DFT results

Within DFT-PBEsol, Li2TaNbO6 (space group R-3) is found to have a hole mass (harmonic mean over directions) of 1.802 m_e.
BaSrHfSnO6 (space group F-43m) was studied in revPBE (remark: doubtful), where its hole mass (harmonic mean over directions) equals 1.255 m_e.
Within rev-vdW-DF2, hexagonal boron nitride (under uniaxial strain of -0.8% in the [11-20] direction) (remark: doubtful: the cell may not be fully relaxed) is found to have a hole mass (harmonic mean over directions) of 0.938 m_e.
MnAl2TiO6 (space group R3) was studied in DFT-PBEsol, where its hole mass (harmonic mean over directions) equals 3.405 m_e and its largest spin moment on one atom equals 4.334 μB.
Within PW91, ZnPbSeTe (space group P3m1) is found to have a hole mass (harmonic mean over directions) of 0.393 m_e.
Hf2N2S (space group P63/mmc) was studied in revPBE, where its hole mass (harmonic mean over directions) equals 0.426 m_e.
Within DFT-PBE, CoNiC2O6 (space group R-3) (remark: doubtful) is found to have a hole mass (harmonic mean over directions) of 7.468 m_e.
ZrSn3Se8 (space group P-3m1) (+1.5% biaxial strain parallel to (0001)) was studied in DFT-r2SCAN, where its hole mass (harmonic mean over directions) equals 0.470 m_e.
Within DFT-PBEsol, AsNbO4 (space group Pnna) is found to have a hole mass (harmonic mean over directions) of 2.695 m_e and a highest zone-centre vibration of the computed cell of 923.1 cm⁻¹.
Within optB86b-vdW, ZrBr4 (zirconium tetrabromide) (space group P2/c) (+3% biaxial strain parallel to (001)) (remark: doubtful) is found to have a hole mass (harmonic mean over directions) of 1.601 m_e.
LuYTa2O8 (space group P2) was studied in DFT-PBE, where its hole mass (harmonic mean over directions) equals 2.165 m_e.
Within optB88-vdW, In2GaAlO6 (space group R3) (+2% uniaxial strain along [0001]) is found to have a hole mass (harmonic mean over directions) of 1.608 m_e.